Simulation summary

r2SCAN predicts that Li3BP2O8 (P-1) has an average second-order on-site IFC of Li atoms of 65 N/m, an average second-order on-site IFC of B atoms of 493 N/m, an average second-order on-site IFC of P atoms of 1058 N/m and an average second-order on-site IFC of O atoms of 392 N/m. r2SCAN+U gives tetragonal Ba5Y8Mn4O21 (I4/m) an average second-order on-site IFC of Ba atoms of 94 N/m, an average second-order on-site IFC of Y atoms of 236 N/m, an average second-order on-site IFC of Mn atoms of 196 N/m and an average second-order on-site IFC of O atoms of 136 N/m. r2SCAN+U predicts that tetragonal SrCrF4 (I4/mcm) has an average second-order on-site IFC of Sr atoms of 139 N/m, an average second-order on-site IFC of Cr atoms of 251 N/m and an average second-order on-site IFC of F atoms of 100 N/m. r2SCAN gives trigonal CsK2Ho(PO4)2 (P-3m1) an average second-order on-site IFC of Cs atoms of 40 N/m, an average second-order on-site IFC of K atoms of 40 N/m, an average second-order on-site IFC of Ho atoms of 270 N/m, an average second-order on-site IFC of P atoms of 1008 N/m and an average second-order on-site IFC of O atoms of 318 N/m. r2SCAN+U predicts that rhombohedral BaMn(SeO4)2 (R-3) has an average second-order on-site IFC of Ba atoms of 64 N/m, an average second-order on-site IFC of Mn atoms of 128 N/m, an average second-order on-site IFC of Se atoms of 944 N/m and an average second-order on-site IFC of O atoms of 254 N/m. r2SCAN gives hexagonal Dy3BeCrS7 (P63) an average second-order on-site IFC of Dy atoms of 125 N/m, an average second-order on-site IFC of Be atoms of 129 N/m, an average second-order on-site IFC of Cr atoms of 186 N/m and an average second-order on-site IFC of S atoms of 129 N/m. r2SCAN+rVV10 predicts that monoclinic PtTe2F (C2/m) has an average second-order on-site IFC of Pt atoms of 207 N/m, an average second-order on-site IFC of Te atoms of 159 N/m and an average second-order on-site IFC of F atoms of 62 N/m. r2SCAN+rVV10 predicts that BaAu2SiTe4 (I222) has an average second-order on-site IFC of Ba atoms of 42 N/m, an average second-order on-site IFC of Au atoms of 82 N/m, an average second-order on-site IFC of Si atoms of 181 N/m and an average second-order on-site IFC of Te atoms of 110 N/m. r2SCAN gives rhombohedral In6ReO12 (R-3) an average second-order on-site IFC of In atoms of 249 N/m, an average second-order on-site IFC of Re atoms of 583 N/m and an average second-order on-site IFC of O atoms of 195 N/m. r2SCAN predicts that orthorhombic ordered Ba0.5Sr1.5Ge (Pmc21) has an average second-order on-site IFC of Ba atoms of 45 N/m, an average second-order on-site IFC of Sr atoms of 55 N/m and an average second-order on-site IFC of Ge atoms of 55 N/m. r2SCAN gives orthorhombic Li2BeCl4 (Pnma) an average second-order on-site IFC of Li atoms of 24 N/m, an average second-order on-site IFC of Be atoms of 142 N/m and an average second-order on-site IFC of Cl atoms of 80 N/m. r2SCAN+rVV10 predicts that orthorhombic CrO3 (Ama2) has an average second-order on-site IFC of Cr atoms of 943 N/m and an average second-order on-site IFC of O atoms of 300 N/m. r2SCAN+rVV10 predicts that orthorhombic Ba2SiS4 (Pnma) has an average second-order on-site IFC of Ba atoms of 60 N/m, an average second-order on-site IFC of Si atoms of 325 N/m and an average second-order on-site IFC of S atoms of 129 N/m. r2SCAN+rVV10 gives trigonal Sr2Bi2Te5 (P-3m1) an average second-order on-site IFC of Sr atoms of 69 N/m, an average second-order on-site IFC of Bi atoms of 69 N/m and an average second-order on-site IFC of Te atoms of 67 N/m. r2SCAN+rVV10 predicts that trigonal Ba3OS2 (P-3m1) has an average second-order on-site IFC of Ba atoms of 77 N/m, an average second-order on-site IFC of O atoms of 36 N/m and an average second-order on-site IFC of S atoms of 72 N/m. r2SCAN predicts that monoclinic K3NpO4 (P2/c) has an average second-order on-site IFC of K atoms of 53 N/m, an average second-order on-site IFC of Np atoms of 479 N/m and an average second-order on-site IFC of O atoms of 124 N/m. r2SCAN+rVV10 gives CdI2-type SiS2 an average second-order on-site IFC of Si atoms of 216 N/m and an average second-order on-site IFC of S atoms of 173 N/m. r2SCAN gives CaLaO(BO3) (Pnma) an average second-order on-site IFC of Ca atoms of 122 N/m, an average second-order on-site IFC of La atoms of 233 N/m, an average second-order on-site IFC of B atoms of 577 N/m and an average second-order on-site IFC of O atoms of 245 N/m. r2SCAN gives orthorhombic NdOF (Pnma) an average second-order on-site IFC of Nd atoms of 243 N/m, an average second-order on-site IFC of O atoms of 180 N/m and an average second-order on-site IFC of F atoms of 65 N/m. r2SCAN gives ilmenite-type LiTaO3 (R-3) an average second-order on-site IFC of Li atoms of 31 N/m, an average second-order on-site IFC of Ta atoms of 585 N/m and an average second-order on-site IFC of O atoms of 239 N/m. r2SCAN+rVV10 predicts that SrLaCuTe2S (Cmcm) has an average second-order on-site IFC of Sr atoms of 52 N/m, an average second-order on-site IFC of La atoms of 122 N/m, an average second-order on-site IFC of Cu atoms of 39 N/m, an average second-order on-site IFC of Te atoms of 90 N/m and an average second-order on-site IFC of S atoms of 83 N/m. r2SCAN predicts that Sr2MnN3 (P-1) has an average second-order on-site IFC of Sr atoms of 103 N/m, an average second-order on-site IFC of Mn atoms of 528 N/m and an average second-order on-site IFC of N atoms of 207 N/m. r2SCAN predicts that tetragonal MnFe2Co3 (P4/mmm) has an average second-order on-site IFC of Mn atoms of 192 N/m, an average second-order on-site IFC of Fe atoms of 201 N/m and an average second-order on-site IFC of Co atoms of 197 N/m. r2SCAN gives trigonal Nd2O2Se (P-3m1) an average second-order on-site IFC of Nd atoms of 196 N/m, an average second-order on-site IFC of O atoms of 141 N/m and an average second-order on-site IFC of Se atoms of 103 N/m.